Simulation summary

We ran r²SCAN+rVV10//rev-vdW-DF2 on decomposition of adsorbed CH2CH to adsorbed CH2 and adsorbed CH on the Ru(10-15) surface (remark: the same calculation in rev-vdW-DF2 missed its lab check) and found that its barrier height from the adsorbed reactant to the transition state is 1.10 eV. When the reaction AlI* → Al* + I* on Al-terminated θ-CuAl2(001) is calculated with rev-vdW-DF2 (remark: this method missed its lab check), the barrier height from the adsorbed reactant to the transition state is 0.07 eV and the apparent activation energy relative to the gas-phase reactant is -1.85 eV. When the reaction Hf(NH2)Cl3* → Hf(NH)Cl3* + H* on Hf/N-terminated HfN(100) is calculated with RPBE//rev-vdW-DF2 (remark: the program warned about an electronic state), the barrier height from the adsorbed reactant to the transition state is 1.44 eV. We ran rev-vdW-DF2 on the dissociation step *CC(O)O → *CO2 + *C on the (111) facet of Ir (remark: this method missed its lab check) and found that its barrier height from the adsorbed reactant to the transition state is 0.53 eV. When the reaction AlH3(N(CH3)3)* → AlH3* + N(CH3)3* on Cu(111) is calculated with r²SCAN+rVV10//rev-vdW-DF2 (remark: the same calculation in rev-vdW-DF2 missed its lab check; it probably has a faster way to split), the barrier height from the adsorbed reactant to the transition state is 0.79 eV and the apparent activation energy relative to the gas-phase reactant is -1.21 eV. When the reaction cyclo[CCCH2CH2CCHCH2CH]* → cyclo[CCCH2CH2CCCH2CH]* + H* on Rh(211) is calculated with RPBE//rev-vdW-DF2, the barrier height from the adsorbed reactant to the transition state is 0.56 eV. When the reaction Ni(EtCp)2* → Ni(cyclo[C(CHCH3)CHCHCHCH])(EtCp)* + H* on Si-terminated NiSi2(111) is calculated with RPBE//rev-vdW-DF2, the barrier height from the adsorbed reactant to the transition state is 0.62 eV and the apparent activation energy relative to the gas-phase reactant is 0.50 eV. We ran RPBE//rev-vdW-DF2 on the dissociation step *CHC → *CH + *C on the (110) facet of Mo and found that its barrier height from the adsorbed reactant to the transition state is 1.30 eV.